First-principles data

## YTaGe (No. 139)
r²SCAN results
4d orbital population per Y atom (occupied states): 2.1
yttrium 4d band centre (filled states only, Fermi level at zero): -1.84 eV
5d orbital population per Ta atom (occupied states): 4.0
tantalum 5d band centre (filled states only, Fermi level at zero): -1.92 eV
4s orbital population per Ge atom (occupied states): 1.3
germanium 4s band centre (filled states only, Fermi level at zero): -8.85 eV

## Sr3CuRhO6 (No. 15)
r²SCAN results
3d orbital population per Cu atom (occupied states): 9.2
VBM-referenced center of mass of the occupied Cu 3d partial DOS: -2.83 eV
4d orbital population per Rh atom (occupied states): 7.0
VBM-referenced center of mass of the occupied Rh 4d partial DOS: -3.41 eV
2p orbital population per O atom (occupied states): 5.1
VBM-referenced center of mass of the occupied O 2p partial DOS: -3.09 eV

## Ti8NbMo2 (No. 12)
r²SCAN results
3d orbital population per Ti atom (occupied states): 2.9
titanium 3d band centre (filled states only, Fermi level at zero): -1.24 eV
4d orbital population per Nb atom (occupied states): 4.6
niobium 4d band centre (filled states only, Fermi level at zero): -1.45 eV
4d orbital population per Mo atom (occupied states): 5.6
molybdenum 4d band centre (filled states only, Fermi level at zero): -1.71 eV

## Ca2HgF6 (No. 71)
r²SCAN results
5d orbital population per Hg atom (occupied states): 9.9
VBM-referenced center of mass of the occupied Hg 5d partial DOS: -3.27 eV
2p orbital population per F atom (occupied states): 5.8
VBM-referenced center of mass of the occupied F 2p partial DOS: -1.90 eV

## MgPtGa4 (No. 63)
r²SCAN results
5d orbital population per Pt atom (occupied states): 9.0
platinum 5d band centre (filled states only, Fermi level at zero): -4.29 eV
4s orbital population per Ga atom (occupied states): 1.2
gallium 4s band centre (filled states only, Fermi level at zero): -6.45 eV
4p orbital population per Ga atom (occupied states): 2.2
gallium 4p band centre (filled states only, Fermi level at zero): -3.90 eV

## C28H30N4O14S2 (No. 2)
r²SCAN+rVV10 results
2p orbital population per C atom (occupied states): 2.7
VBM-referenced center of mass of the occupied C 2p partial DOS: -5.02 eV
1s orbital population per H atom (occupied states): 0.6
VBM-referenced center of mass of the occupied H 1s partial DOS: -6.57 eV
2p orbital population per O atom (occupied states): 4.8
VBM-referenced center of mass of the occupied O 2p partial DOS: -3.75 eV

## Y6Ni2Ga (No. 71)
r²SCAN results
4p orbital population per Ga atom (occupied states): 2.6
gallium 4p band centre (filled states only, Fermi level at zero): -1.73 eV

## Rh2HfIn (P4/mmm)
r²SCAN results
5p orbital population per In atom (occupied states): 2.1
indium 5p band centre (filled states only, Fermi level at zero): -4.02 eV

## Rb2CdCr2O8·2H2O (P-1)
r²SCAN results
2p orbital population per O atom (occupied states): 4.8
VBM-referenced center of mass of the occupied O 2p partial DOS: -2.14 eV
1s orbital population per H atom (occupied states): 0.3
VBM-referenced center of mass of the occupied H 1s partial DOS: -6.90 eV

## Ba3HfTi2O9 (No. 164)
r²SCAN results
5p orbital population per Ba atom (occupied states): 5.9
VBM-referenced center of mass of the occupied Ba 5p partial DOS: -10.20 eV
5d orbital population per Hf atom (occupied states): 1.8
VBM-referenced center of mass of the occupied Hf 5d partial DOS: -2.97 eV
3d orbital population per Ti atom (occupied states): 2.0
VBM-referenced center of mass of the occupied Ti 3d partial DOS: -2.89 eV

## NaHgIn (No. 187)
r²SCAN results
5d orbital population per Hg atom (occupied states): 9.9
mercury 5d band centre (filled states only, Fermi level at zero): -7.65 eV
5s orbital population per In atom (occupied states): 1.5
indium 5s band centre (filled states only, Fermi level at zero): -5.30 eV
5p orbital population per In atom (occupied states): 2.7
indium 5p band centre (filled states only, Fermi level at zero): -2.30 eV

## Rb2PdCl2F4 (I4/mmm)
r²SCAN results
2p orbital population per F atom (occupied states): 5.6
VBM-referenced center of mass of the occupied F 2p partial DOS: -2.66 eV

## Mg4IrGe (No. 15)
r²SCAN results
5d orbital population per Ir atom (occupied states): 8.7
iridium 5d band centre (filled states only, Fermi level at zero): -2.43 eV
4s orbital population per Ge atom (occupied states): 1.8
germanium 4s band centre (filled states only, Fermi level at zero): -8.63 eV
4p orbital population per Ge atom (occupied states): 4.3
germanium 4p band centre (filled states only, Fermi level at zero): -2.59 eV

## FePt5Sb (No. 123)
r²SCAN results
5p orbital population per Sb atom (occupied states): 3.3
antimony 5p band centre (filled states only, Fermi level at zero): -4.83 eV

## Zr2Pd2Ga3 (No. 12)
r²SCAN results
4p orbital population per Ga atom (occupied states): 2.4
gallium 4p band centre (filled states only, Fermi level at zero): -3.35 eV

## Ca3InH2 (No. 63)
r²SCAN results
5s orbital population per In atom (occupied states): 1.6
indium 5s band centre (filled states only, Fermi level at zero): -4.89 eV
5p orbital population per In atom (occupied states): 3.5
indium 5p band centre (filled states only, Fermi level at zero): -0.81 eV
1s orbital population per H atom (occupied states): 1.7
hydrogen 1s band centre (filled states only, Fermi level at zero): -4.29 eV

## ThB4O8 (No. 15)
r²SCAN results
2p orbital population per O atom (occupied states): 4.8
VBM-referenced center of mass of the occupied O 2p partial DOS: -3.29 eV

## CuNiMn4Se8 (No. 216)
r²SCAN results
4p orbital population per Se atom (occupied states): 4.7
selenium 4p band centre (filled states only, Fermi level at zero): -3.49 eV

## molybdenum trioxide (No. 2)
r²SCAN results
4d orbital population per Mo atom (occupied states): 3.3
VBM-referenced center of mass of the occupied Mo 4d partial DOS: -4.20 eV
2p orbital population per O atom (occupied states): 4.7
VBM-referenced center of mass of the occupied O 2p partial DOS: -2.53 eV

## PbTi4(PO4)6 (No. 148)
r²SCAN results
6s orbital population per Pb atom (occupied states): 1.9
VBM-referenced center of mass of the occupied Pb 6s partial DOS: -4.77 eV
6p orbital population per Pb atom (occupied states): 0.7
VBM-referenced center of mass of the occupied Pb 6p partial DOS: -3.34 eV
3d orbital population per Ti atom (occupied states): 1.9
VBM-referenced center of mass of the occupied Ti 3d partial DOS: -3.78 eV

## Tl2Pb2Ge2O7 (P-3m1)
r²SCAN results
2p orbital population per O atom (occupied states): 5.0
VBM-referenced center of mass of the occupied O 2p partial DOS: -2.29 eV

## NbNiGe2 (No. 129)
r²SCAN results
4p orbital population per Ge atom (occupied states): 2.8
germanium 4p band centre (filled states only, Fermi level at zero): -3.95 eV

## Pb3Sb8S15 (No. 15)
r²SCAN+rVV10 results
3p orbital population per S atom (occupied states): 4.6
VBM-referenced center of mass of the occupied S 3p partial DOS: -2.41 eV

## AgPt2Se4 (Fd-3m)
r²SCAN results
4d orbital population per Ag atom (occupied states): 9.8
silver 4d band centre (filled states only, Fermi level at zero): -4.68 eV
5d orbital population per Pt atom (occupied states): 8.5
platinum 5d band centre (filled states only, Fermi level at zero): -4.50 eV
4p orbital population per Se atom (occupied states): 4.4
selenium 4p band centre (filled states only, Fermi level at zero): -4.48 eV